Simulation summary

| Formula | System | Method | Remark | Result |
|---|---|---|---|---|
| amorphous Ga-Zn mixed oxide with a molar Ga-to-Zn ratio of 1:1 | Zn atom (bonded to 4 O; 3.37 Å from the defect) at interstitial H (charge +1; as a hydroxyl; nearest metals Ga at 2.2 Å, Zn at 2.4 Å, Zn at 2.5 Å, Zn at 2.6 Å and Ga at 2.7 Å) | r2SCAN | not checked against measurements; a learned potential made the glass; without the cell's charged background, about 0.2 eV higher per unit of positive charge; with the core hole its sign may differ | initial-state chemical shift of the Zn 1s binding energy from its mean in the defect-free film 0.50 eV; initial-state Zn 1s core-level binding energy shift relative to the same atom in the defect-free structure -0.05 eV |
| the gas-phase dissociative ionization e⁻ + GaMe2(nPr) → GaMe2 + nPr⁺ (rearranged) + 2 e⁻ | - | ωB97M-V//ωB97X-D3(BJ) | not checked against measurements | reaction threshold energy from thermochemistry at 0 K 10.14 eV |
| Cu(111) (clean) vs. a-SiO₂ (4.1 OH nm⁻²) | initial uptake of HfI4 after the inhibitor acetylacetone (enol) (100 Pa; a layer with a one-molecule gap in each cell wherever it stays), precursor pressure at the surface 10 Pa | transition-state theory on optB88-vdW//r2SCAN+rVV10 (no better than guessing on published processes) | r2SCAN+rVV10 missed its lab check on sticking probabilities; first steps on ideal surfaces, not a film's selectivity; one patch of a glass that a learned potential made; the reference surface relaxed to a lower form; the slab has a lower form; this approach missed its lab check on selectivity; uptake on Cu(111) may be too high | base-10 logarithm of the uptake rate on Cu(111) relative to SiO₂ at 150 °C 0.0; base-10 logarithm of the uptake rate on Cu(111) relative to SiO₂ at 250 °C 0.0; base-10 logarithm of the uptake rate on Cu(111) relative to SiO₂ at 350 °C -0.8 |
| gas-phase dissociation SiMe(NHMe) → Si(NHMe) + CH3 | - | ωB97M-V//ωB97X-D3(BJ) | not checked against measurements | bond dissociation energy at 0 K 3.19 eV |
| an extra Y atom in hydrogenated amorphous silicon nitride (SiN:H) with 20% H | charge +3, Fermi level at mid-gap, mean over cells' lowest sites | HSE06 on r2SCAN geometries | not checked against measurements; the glass is a bond-switching model | E_sol (ref. free Y atom) -4.37 eV |
| elementary step *Al(CH₃CH(CH₂)CH₃)2F → *Al(CH₃CH(CH₂)CH₃)F + *CH₃CH(CH₂)CH₃ over the Al–Ni-terminated NiAl (110) facet | - | harmonic transition-state theory on RPBE//rev-vdW-DF2 | - | base-10 logarithm of the forward reaction rate constant in s⁻¹ at 200 °C 9.4; base-10 logarithm of the forward reaction rate constant in s⁻¹ at 300 °C 9.9; base-10 logarithm of the forward reaction rate constant in s⁻¹ at 400 °C 10.3; log10 of the reverse reaction rate per site in s⁻¹ at unit coverages and 300 °C 10.1; log10 of the probability of reaction per surface impingement from the gas at 300 °C -7.6 |
| Zn adatom on Ni(111) | - | detailed balance with unit sticking on RPBE//rev-vdW-DF2 | the same calculation in rev-vdW-DF2 missed its lab check on binding energies | log10 of the thermal desorption rate constant k_des in s⁻¹ at 200 °C 2.9; log10 of the thermal desorption rate constant k_des in s⁻¹ at 300 °C 4.8; log10 of the thermal desorption rate constant k_des in s⁻¹ at 400 °C 6.1 |
| two-atom system of uncharged Mg and Y in free space | spin-polarized (unrestricted), lowest state found | scalar-relativistic MP2 | less sure, as one determinant describes the pair poorly; unlike r2SCAN's | net number of unpaired electrons at 1.8 Å 3; net number of unpaired electrons at 2 Å 3; net number of unpaired electrons at 2.6 Å 1 |
| CH₃CO* → CH₃* + CO* on Ru(101̄5) | - | rev-vdW-DF2 | - | dTS(C–C) of the breaking bond 1.90 Å; magnitude of the imaginary vibrational wavenumber at the saddle point, slab kept rigid 408 cm⁻¹; net Bader charge of the adsorbate at the transition state -0.43 e; zero-point energy correction to the forward activation energy -0.07 eV |
| F-covered bixbyite Y₂O₃(111) with 3.1 F atoms per nm² | reaction Y* + 3 F* + 2 Hhfac(g) → Y vacancy + YF(hfac)2(g) + 2 HF(g) at a top Y atom (originally bonded to 3 O and 3 F), 1.94 nm² supercell | ωB97M-V//r2SCAN+rVV10 | r2SCAN+rVV10 missed its lab check on which materials etch | overall reaction energy per atom removed 7.54 eV |
| 4H-SiC | chlorine interstitial | DD-RSH-CAM | a lower state may be missing; a charge may not be stable; this method missed its lab check on levels | emission FWHM at 300 K for hole capture in charge state -1 0.43 eV |
| aqueous conversion of [La(HO2)(OH)(H2O)6]⁺ (distorted capped square antiprismatic, singlet, ligand bound by 1 O and 1 OH, protonated at coordinated O) to [La(HO2)(OH)(H2O)3]⁺ (trigonal prismatic, singlet, ligand bound by 1 O and 1 OH, protonated at coordinated O) | balanced by liquid water; ligand, in any protonation state: peroxide | PBE0-D3(BJ)/SMD//B3LYP-D4 with no outer waters | not checked against measurements | Gibbs energy change under standard-state conditions at 25 °C -12.7 kJ/mol |